Relaxed structures from a DFT study of the reaction InCH3(g) → InCH3* (adsorption of a growth species) on clean GaAs(110)

They can include metastable forms and reference structures, such as a clean host or a free molecule. Learned potentials proposed many of the starting structures, and made any amorphous part.

A slab (As30CGa30H15In), relaxed in r2SCAN+rVV10 with the first 24 atoms held:
77
Lattice="11.9806 0 0 0 11.2954 0 0 0 27.5" pbc="T T F"
H 0 0.529 6.033
H 3.994 0.529 6.033
H 7.987 0.529 6.033
H 1.997 3.73 6
H 5.99 3.73 6
H 9.984 3.73 6
H 0 6.176 6.033
H 3.994 6.176 6.033
H 7.987 6.176 6.033
H 1.997 9.378 6
H 5.99 9.378 6
H 9.984 9.378 6
As 0 1.412 7.282
As 3.994 1.412 7.282
As 7.987 1.412 7.282
Ga 1.997 2.824 7.282
Ga 5.99 2.824 7.282
Ga 9.984 2.824 7.282
As 0 7.06 7.282
As 3.994 7.06 7.282
As 7.987 7.06 7.282
Ga 1.997 8.472 7.282
Ga 5.99 8.472 7.282
Ga 9.984 8.472 7.282
Ga 0 5.579 9.247
Ga 3.984 5.574 9.245
Ga 7.997 5.574 9.245
Ga 0 11.224 9.246
Ga 3.995 11.214 9.233
Ga 7.986 11.214 9.234
As 1.991 4.161 9.295
As 5.99 4.174 9.282
As 9.99 4.161 9.295
As 1.992 9.804 9.3
As 5.99 9.802 9.283
As 9.988 9.805 9.3
As 3.994 1.337 11.241
As 7.986 1.337 11.242
Ga 5.99 8.351 11.228
As 0 1.327 11.276
Ga 1.998 2.751 11.273
Ga 5.99 2.764 11.252
Ga 9.983 2.751 11.274
As 0 6.936 11.294
As 3.982 6.952 11.273
As 7.998 6.952 11.272
Ga 1.99 8.375 11.27
Ga 9.99 8.375 11.27
As 5.99 4.242 13.234
As 5.99 9.75 13.183
Ga 4.038 11.193 13.232
Ga 7.943 11.193 13.234
As 2.034 4.161 13.297
As 9.947 4.161 13.297
As 2.005 9.812 13.265
As 9.975 9.812 13.265
Ga 0 11.213 13.308
Ga 0 5.554 13.373
Ga 4.001 5.678 13.406
Ga 7.98 5.677 13.405
Ga 1.966 2.307 14.846
Ga 10.015 2.307 14.846
Ga 5.991 2.411 14.756
Ga 2.015 7.983 14.858
Ga 9.966 7.983 14.858
Ga 5.99 8.411 15.235
As 4.054 1.133 15.401
As 7.927 1.133 15.403
As 0 1.077 15.516
As 0 6.805 15.495
As 4.04 6.892 15.533
As 7.94 6.892 15.532
In 5.989 10.549 16.84
H 5.991 1.409 18.522
C 5.987 0.338 18.716
H 5.095 0.075 19.285
H 6.874 0.07 19.29

A slab (As30CGa30H15In), relaxed in r2SCAN+rVV10 with the first 24 atoms held:
77
Lattice="11.9806 0 0 0 11.2954 0 0 0 27.5" pbc="T T F"
H 0 0.529 6.033
H 3.994 0.529 6.033
H 7.987 0.529 6.033
H 1.997 3.73 6
H 5.99 3.73 6
H 9.984 3.73 6
H 0 6.176 6.033
H 3.994 6.176 6.033
H 7.987 6.176 6.033
H 1.997 9.378 6
H 5.99 9.378 6
H 9.984 9.378 6
As 0 1.412 7.282
As 3.994 1.412 7.282
As 7.987 1.412 7.282
Ga 1.997 2.824 7.282
Ga 5.99 2.824 7.282
Ga 9.984 2.824 7.282
As 0 7.06 7.282
As 3.994 7.06 7.282
As 7.987 7.06 7.282
Ga 1.997 8.472 7.282
Ga 5.99 8.472 7.282
Ga 9.984 8.472 7.282
Ga 0 5.579 9.247
Ga 3.983 5.574 9.245
Ga 7.997 5.574 9.245
Ga 0 11.224 9.246
Ga 3.995 11.214 9.233
Ga 7.986 11.214 9.234
As 1.991 4.161 9.295
As 5.99 4.175 9.282
As 9.99 4.161 9.295
As 1.992 9.804 9.3
As 5.99 9.802 9.283
As 9.988 9.805 9.3
As 3.994 1.338 11.241
As 7.987 1.338 11.242
Ga 5.99 8.35 11.227
As 0 1.328 11.276
Ga 1.998 2.752 11.274
Ga 5.99 2.764 11.252
Ga 9.983 2.751 11.274
As 0 6.936 11.294
As 3.982 6.952 11.273
As 7.999 6.952 11.272
Ga 1.99 8.375 11.271
Ga 9.991 8.375 11.27
As 5.991 4.243 13.234
As 5.99 9.75 13.182
Ga 4.038 11.193 13.229
Ga 7.942 11.192 13.231
As 2.035 4.162 13.298
As 9.946 4.161 13.298
As 2.006 9.812 13.265
As 9.975 9.812 13.265
Ga 0 11.212 13.307
Ga 0 5.554 13.374
Ga 4.002 5.679 13.406
Ga 7.98 5.68 13.405
Ga 1.966 2.307 14.846
Ga 10.015 2.306 14.847
Ga 5.992 2.413 14.756
Ga 2.015 7.984 14.859
Ga 9.966 7.984 14.859
Ga 5.991 8.416 15.236
As 4.056 1.133 15.398
As 7.925 1.131 15.4
As 0.001 1.076 15.516
As 0.001 6.806 15.495
As 4.041 6.894 15.534
As 7.94 6.893 15.533
In 5.987 10.556 16.841
C 5.967 0.316 18.738
H 6.767 1.055 18.753
H 5.008 0.817 18.861
H 6.114 10.903 19.553
